Relaxed structures from a DFT study of SiH3 adsorbed on Si-terminated C54-TiSi2(111) precovered with 10.3 CH3 per nm²

They can include metastable forms and reference structures, such as a clean host or a free molecule. Learned potentials proposed many of the starting structures, and made any amorphous part.

A slab (C14H45Si49Ti24), relaxed in rev-vdW-DF2 with the first 30 atoms held:
132
Lattice="11.8869 0 0 -3.2621 11.4608 0 0 0 25" pbc="T T F"
Si 0.07 2.651 6
Si 6.014 2.651 6
Si 2.945 6.471 6
Si 8.889 6.471 6
Si -0.123 10.292 6
Si 5.82 10.292 6
Si 3.042 1.896 6.934
Si 8.986 1.896 6.934
Si -0.026 5.716 6.934
Si 5.917 5.716 6.934
Si 2.849 9.536 6.934
Si 8.792 9.536 6.934
Ti 5.072 0.384 7.256
Ti 11.016 0.384 7.256
Ti 2.004 4.204 7.256
Ti 7.947 4.204 7.256
Ti -1.065 8.024 7.256
Ti 4.879 8.024 7.256
Ti -0.968 3.448 8.19
Ti 4.975 3.448 8.19
Ti 1.907 7.269 8.19
Ti 7.85 7.269 8.19
Ti -1.162 11.089 8.19
Ti 4.782 11.089 8.19
Si 1.062 1.936 8.512
Si 7.005 1.936 8.512
Si 3.937 5.757 8.512
Si 9.88 5.757 8.512
Si 0.868 9.577 8.512
Si 6.812 9.577 8.512
Si 4.025 1.222 9.407
Si 6.913 4.992 9.438
Si 3.795 8.819 9.417
Si -2.162 8.854 9.437
Si 9.931 1.234 9.489
Si 0.965 5.013 9.454
Si 5.773 7.242 9.639
Si 2.915 3.422 9.69
Si -0.151 7.259 9.714
Si 2.701 11.064 9.665
Si 8.62 11.135 9.683
Si 8.927 3.454 9.823
Si -0.187 10.342 10.517
Si 5.676 10.296 10.532
Si 6.057 2.759 10.564
Si -0.024 2.662 10.779
Si 2.85 6.511 10.774
Si 8.754 6.548 10.761
Ti 4.859 4.926 10.956
Ti -1.077 5.075 11.04
Ti 1.8 8.823 11.002
Ti 7.662 8.817 11.044
Ti 7.854 1.051 11.068
Ti 2.106 1.191 11.093
Ti 4.78 7.984 11.795
Ti 5.031 0.341 11.881
Ti 10.714 0.363 11.942
Ti 1.992 4.284 11.909
Ti -1.18 8.076 11.898
Si -2.259 10.467 12.009
Si 4.066 2.723 12.106
Ti 7.971 4.148 12.061
Si 6.701 6.386 12.175
Si 0.788 6.461 12.241
Si 3.691 10.213 12.317
Si 10.596 3.215 12.796
H 1.712 1.609 13.016
Si 6.349 2.304 13.107
Si 6.08 9.845 13.071
Si -0.136 10.581 13.087
C 2.437 2.456 13.218
H 9.292 8.646 13.198
Si 8.864 1.788 13.319
Si 9.743 5.901 13.266
H 1.817 3.307 13.616
H 3.264 7.873 13.551
H 4.701 6.773 13.716
H -0.287 8.431 13.681
H 10.891 0.596 13.82
C 0.449 7.586 13.766
C 9.246 7.707 13.814
C 6.842 5.521 13.932
H 7.423 4.554 14.042
H 8.168 7.694 14.018
H 2.951 2.132 14.135
H 1.353 8.127 14.074
C 2.982 10.669 14.056
Si -2.97 11.216 14.107
H 2.108 11.364 14.078
H 5.821 5.233 14.203
C 3.759 7.116 14.193
H 0.357 2.419 14.539
C -0.312 3.276 14.451
H 0.277 4.198 14.528
Si 2.649 5.594 14.462
H 4.462 3.859 14.612
H 0.079 6.988 14.605
H 2.65 9.751 14.56
H 7.235 6.173 14.723
H 3.757 11.148 14.659
H -2.12 7.92 14.76
H 1.117 0.742 14.862
C 6.056 2.192 15.032
C 6.013 9.52 14.983
C -0.095 10.485 15.046
H 4.031 7.603 15.141
H 8.556 10.187 15.122
C 8.988 1.526 15.228
H 4.993 1.977 15.207
C 9.764 5.42 15.157
H 6.516 8.565 15.204
H 10.903 3.232 15.311
C 3.785 4.343 15.317
H 9.401 4.401 15.325
H 4.971 9.428 15.316
H 0.787 9.922 15.381
H 3.243 0.04 15.464
H 6.624 1.399 15.517
H 10.038 1.367 15.504
H 6.3 3.138 15.537
H -0.983 10 15.479
H 8.435 0.643 15.572
H -1.137 5.52 15.63
H 6.499 10.301 15.58
H 9.083 6.102 15.684
H 8.616 2.397 15.785
H 3.198 3.563 15.829
H 4.384 4.856 16.088
C 1.682 6.041 16.076
H 1.306 7.069 16.151
H 0.854 5.353 16.303
H 2.421 5.91 16.885

A slab (C14H45Si49Ti24), relaxed in rev-vdW-DF2 with the first 30 atoms held:
132
Lattice="11.8869 0 0 -3.2621 11.4608 0 0 0 25" pbc="T T F"
Si 0.07 2.651 6
Si 6.014 2.651 6
Si 2.945 6.471 6
Si 8.889 6.471 6
Si -0.123 10.292 6
Si 5.82 10.292 6
Si 3.042 1.896 6.934
Si 8.986 1.896 6.934
Si -0.026 5.716 6.934
Si 5.917 5.716 6.934
Si 2.849 9.536 6.934
Si 8.792 9.536 6.934
Ti 5.072 0.384 7.256
Ti 11.016 0.384 7.256
Ti 2.004 4.204 7.256
Ti 7.947 4.204 7.256
Ti -1.065 8.024 7.256
Ti 4.879 8.024 7.256
Ti -0.968 3.448 8.19
Ti 4.975 3.448 8.19
Ti 1.907 7.269 8.19
Ti 7.85 7.269 8.19
Ti -1.162 11.089 8.19
Ti 4.782 11.089 8.19
Si 1.062 1.936 8.512
Si 7.005 1.936 8.512
Si 3.937 5.757 8.512
Si 9.88 5.757 8.512
Si 0.868 9.577 8.512
Si 6.812 9.577 8.512
Si 4.028 1.223 9.416
Si 6.917 4.996 9.436
Si 3.777 8.812 9.41
Si 9.938 1.239 9.471
Si 0.961 5.013 9.457
Si -2.163 8.86 9.451
Si 5.769 7.244 9.628
Si 2.912 3.419 9.697
Si -0.153 7.257 9.731
Si 2.704 11.07 9.669
Si 8.632 11.13 9.71
Si 8.928 3.452 9.813
Si -0.204 10.323 10.484
Si 5.686 10.312 10.515
Si 6.057 2.767 10.578
Si -0.016 2.647 10.765
Si 2.826 6.505 10.793
Si 8.771 6.562 10.754
Ti 7.87 1.075 11.046
Ti 4.857 4.939 10.951
Ti -1.08 5.059 11.048
Ti 1.787 8.828 11.031
Ti 7.663 8.829 11.034
Ti 2.115 1.174 11.108
Ti 4.779 7.948 11.788
Ti 5.064 0.376 11.932
Ti 10.683 0.368 11.879
Ti 1.973 4.269 11.918
Ti -1.202 8.122 11.914
Si 4.063 2.737 12.115
Ti 8.015 4.152 12.058
Si 3.778 10.214 12.131
Si 6.725 6.392 12.157
Si -2.383 10.518 12.194
Si 0.759 6.454 12.274
Si 10.645 3.176 12.805
H 1.741 1.554 13.031
Si -0.148 10.556 12.977
Si 6.406 2.335 13.127
Si 6.076 9.842 13.071
C 2.437 2.425 13.232
Si 8.924 1.742 13.317
Si 9.768 5.912 13.275
H 9.324 8.661 13.264
H 1.799 3.262 13.622
H 4.677 6.695 13.64
H 3.278 7.863 13.566
H -0.306 8.435 13.698
C 0.416 7.579 13.795
H 4.957 0.24 13.881
H 11.079 0.317 13.882
C 6.867 5.53 13.913
C 9.247 7.703 13.852
C -3.1 11.21 13.894
H 7.473 4.582 14.027
H 8.164 7.696 14.018
H 2.967 2.121 14.146
H 1.321 8.111 14.114
H 5.85 5.218 14.177
C 3.782 7.083 14.171
Si 2.878 10.701 14.181
H 0.881 0.417 14.378
C -0.274 3.176 14.479
Si 2.63 5.597 14.473
H 0.348 2.28 14.572
H 4.396 3.818 14.613
H 0.361 4.065 14.584
H 0.03 6.986 14.63
H 8.58 10.372 14.573
H 7.24 6.186 14.711
H -2.139 7.888 14.816
H 2.286 9.5 14.839
C -0.357 10.587 14.925
C 6.153 9.459 14.976
C 6.203 2.41 15.061
C 9.807 5.377 15.147
H 4.123 7.553 15.106
H 6.51 8.43 15.138
C 9.149 1.418 15.206
H 2.855 0.165 15.29
H 5.197 2.062 15.335
H 10.921 3.162 15.322
C 3.738 4.32 15.322
H 9.427 4.359 15.279
H -1.258 10.057 15.259
H 3.627 11.327 15.296
H 10.192 1.144 15.412
H 6.331 3.433 15.437
H 5.151 9.53 15.421
H 0.51 10.115 15.402
H 6.809 10.143 15.531
H 8.525 0.589 15.557
H 6.916 1.778 15.586
H -1.089 5.44 15.614
H 9.142 6.05 15.705
H 8.916 2.309 15.806
H 3.137 3.555 15.843
H 4.356 4.821 16.087
C 1.69 6.081 16.09
H 1.326 7.114 16.154
H 0.857 5.404 16.335
H 2.437 5.952 16.891

A slab (C14H45Si49Ti24), relaxed in rev-vdW-DF2 with the first 30 atoms held:
132
Lattice="11.8869 0 0 -3.2621 11.4608 0 0 0 25" pbc="T T F"
Si 0.07 2.651 6
Si 6.014 2.651 6
Si 2.945 6.471 6
Si 8.889 6.471 6
Si -0.123 10.292 6
Si 5.82 10.292 6
Si 3.042 1.896 6.934
Si 8.986 1.896 6.934
Si -0.026 5.716 6.934
Si 5.917 5.716 6.934
Si 2.849 9.536 6.934
Si 8.792 9.536 6.934
Ti 5.072 0.384 7.256
Ti 11.016 0.384 7.256
Ti 2.004 4.204 7.256
Ti 7.947 4.204 7.256
Ti -1.065 8.024 7.256
Ti 4.879 8.024 7.256
Ti -0.968 3.448 8.19
Ti 4.975 3.448 8.19
Ti 1.907 7.269 8.19
Ti 7.85 7.269 8.19
Ti -1.162 11.089 8.19
Ti 4.782 11.089 8.19
Si 1.062 1.936 8.512
Si 7.005 1.936 8.512
Si 3.937 5.757 8.512
Si 9.88 5.757 8.512
Si 0.868 9.577 8.512
Si 6.812 9.577 8.512
Si 0.982 4.996 9.406
Si 3.828 8.794 9.446
Si -2.144 8.854 9.435
Si 3.991 1.214 9.466
Si 9.92 1.217 9.452
Si 6.829 5.052 9.503
Si 2.962 3.437 9.739
Si 8.8 3.483 9.692
Si -0.17 7.229 9.654
Si 2.721 11.069 9.678
Si 8.64 11.102 9.706
Si 5.894 7.287 9.851
Si 5.905 2.66 10.527
Si -0.246 10.277 10.48
Si 2.806 6.469 10.596
Si 0.077 2.679 10.685
Si 8.796 6.496 10.698
Si 5.725 10.304 10.676
Ti -1.048 4.98 10.882
Ti 1.741 8.78 11.014
Ti 7.822 8.88 11.124
Ti 2.056 1.058 11.173
Ti 7.99 1.202 11.162
Ti 4.818 4.91 11.322
Ti 4.985 0.399 11.847
Ti 1.898 4.233 11.834
Ti -1.164 8.057 11.803
Ti 10.85 0.435 11.924
Ti 4.58 7.903 11.887
Si 9.883 2.847 12.034
Ti 7.844 4.398 11.978
Si 0.75 6.45 12.132
Si 3.639 10.305 12.095
Si -2.382 10.26 12.662
Si 3.626 2.437 12.79
Si 0.03 10.178 12.941
Si 6.044 2.708 12.994
H 8.046 0.943 13.126
Si 8.346 7.063 13.064
C 9.073 0.472 13.229
H 0.305 4.358 13.245
Si 6.101 6.074 13.322
H 2.143 8.309 13.322
Si 6.466 8.572 13.326
Si 3.189 5.863 13.404
H 5.623 10.862 13.402
C 3.008 7.761 13.747
H 3.925 8.432 13.674
H 1.757 3.4 13.832
H 8.049 4.56 13.836
C -0.078 6.93 13.815
H -0.846 7.743 13.816
H 5.415 0.141 13.885
Si -0.377 2.068 13.862
C 3.024 10.889 13.861
C 0.684 3.617 13.989
Si 9.317 3.652 14.141
H 9.333 0.911 14.207
H -0.569 6.046 14.236
H 2.682 10.032 14.442
H 3.813 11.396 14.425
H 2.245 1.3 14.497
H 0.658 7.306 14.536
C -2.855 10.515 14.521
C 3.16 1.902 14.615
H 8.022 10.927 14.614
H 2.867 7.802 14.84
C 6.13 2.605 14.936
H 10.212 4.606 14.851
C 8.957 7.11 14.91
C 0.193 9.929 14.879
H 3.935 1.244 15.018
H 0.608 4.11 14.967
H -2.163 11.197 15.028
H -2.175 7.874 15.103
H 1.05 9.29 15.126
H 9.029 9.562 15.06
H 8.763 2.778 15.212
C 6.08 5.752 15.222
H 9.379 6.15 15.221
C 6.196 9.131 15.155
H 6.097 10.221 15.23
H 6.326 1.581 15.28
H 6.909 3.248 15.345
C 3.057 5.436 15.283
H -0.702 9.439 15.279
H 2.957 2.678 15.364
H 5.173 2.923 15.358
H 0.323 10.879 15.41
H 5.412 4.938 15.498
H 1.993 5.582 15.534
H 5.248 8.697 15.511
H 3.333 4.416 15.562
H 7.086 5.473 15.56
H 8.095 7.316 15.552
C 11.224 1.756 15.747
H 5.775 6.645 15.782
H 6.992 8.827 15.847
H 3.634 6.131 15.905
H 10.493 0.978 16.003
H 0.312 1.451 16.164
H 10.932 2.69 16.25

A slab (C14H42Si48Ti24), relaxed in rev-vdW-DF2 with the first 30 atoms held:
128
Lattice="11.8869 0 0 -3.2621 11.4608 0 0 0 25" pbc="T T F"
Si 0.07 2.651 6
Si 6.014 2.651 6
Si 2.945 6.471 6
Si 8.889 6.471 6
Si -0.123 10.292 6
Si 5.82 10.292 6
Si 3.042 1.896 6.934
Si 8.986 1.896 6.934
Si -0.026 5.716 6.934
Si 5.917 5.716 6.934
Si 2.849 9.536 6.934
Si 8.792 9.536 6.934
Ti 5.072 0.384 7.256
Ti 11.016 0.384 7.256
Ti 2.004 4.204 7.256
Ti 7.947 4.204 7.256
Ti -1.065 8.024 7.256
Ti 4.879 8.024 7.256
Ti -0.968 3.448 8.19
Ti 4.975 3.448 8.19
Ti 1.907 7.269 8.19
Ti 7.85 7.269 8.19
Ti -1.162 11.089 8.19
Ti 4.782 11.089 8.19
Si 1.062 1.936 8.512
Si 7.005 1.936 8.512
Si 3.937 5.757 8.512
Si 9.88 5.757 8.512
Si 0.868 9.577 8.512
Si 6.812 9.577 8.512
Si 4.014 1.215 9.418
Si 6.918 4.987 9.446
Si 3.801 8.813 9.422
Si -2.164 8.87 9.439
Si 9.923 1.221 9.463
Si 0.963 5.025 9.462
Si 2.92 3.421 9.701
Si 5.783 7.243 9.652
Si -0.154 7.262 9.731
Si 2.693 11.056 9.668
Si 8.649 11.142 9.686
Si 8.933 3.448 9.825
Si -0.232 10.318 10.537
Si 5.658 10.281 10.52
Si 6.043 2.743 10.566
Si -0.014 2.671 10.761
Si 2.866 6.517 10.786
Si 8.786 6.572 10.799
Ti 7.845 1.036 11.048
Ti 4.871 4.926 10.977
Ti 1.811 8.824 10.993
Ti 7.659 8.827 11.041
Ti 2.072 1.19 11.104
Ti -1.076 5.061 11.076
Ti 4.801 7.999 11.82
Ti 5.027 0.34 11.886
Ti 10.702 0.4 11.853
Ti 1.994 4.293 11.916
Ti -1.16 8.163 11.907
Si -2.357 10.483 12.01
Si 4.057 2.712 12.124
Ti 8.011 4.137 12.071
Si 6.737 6.39 12.202
Si 0.775 6.466 12.267
Si 3.687 10.213 12.39
Si 10.628 3.132 12.798
Si -0.289 10.792 13.044
H 1.703 1.597 13.06
Si 6.379 2.306 13.107
Si 6.152 9.902 13.065
C 2.412 2.466 13.232
Si 8.882 1.708 13.285
Si 9.886 5.937 13.3
H -2.425 8.707 13.383
H 3.323 7.847 13.494
H 1.782 3.319 13.61
H -0.13 8.621 13.585
C 0.536 7.718 13.717
H 4.764 6.795 13.843
C 9.382 7.725 13.918
C 6.969 5.542 13.962
H 1.486 8.207 13.968
H 7.534 4.563 14.053
H 8.303 7.712 14.106
C 2.877 10.634 14.11
H 2.032 11.367 14.09
H 2.934 2.177 14.156
C 3.779 7.137 14.219
H 5.959 5.267 14.286
H 0.264 1.997 14.48
C -0.296 2.944 14.471
Si 2.684 5.587 14.451
H 4.551 3.908 14.585
H 0.151 7.21 14.606
H 2.466 9.729 14.579
H 0.388 3.777 14.671
H 7.409 6.184 14.736
H 3.624 11.069 14.781
H -1.987 7.875 14.878
C 6.32 9.479 14.949
C 6.165 2.226 15.042
C -0.56 10.965 14.961
C 9.093 1.266 15.146
C 9.971 5.34 15.143
H 6.428 8.39 15.072
H 3.955 7.698 15.152
H -1.607 11.234 15.174
H 10.117 0.903 15.307
H 5.113 2.01 15.274
H 10.886 2.901 15.305
H 9.557 4.333 15.259
C 3.858 4.36 15.296
H 3.365 0.262 15.409
H 7.204 9.97 15.385
H 8.423 0.459 15.46
H 6.764 1.447 15.513
H 6.429 3.183 15.515
H -0.894 5.34 15.546
H 5.434 9.786 15.524
H -0.346 10.006 15.462
H 8.919 2.131 15.803
H 3.303 3.553 15.801
H 9.371 6.019 15.764
H 4.44 4.884 16.075
C 1.691 5.93 16.071
H 1.04 6.809 16.132
H 1.107 5.047 16.376
H 2.473 6.062 16.84
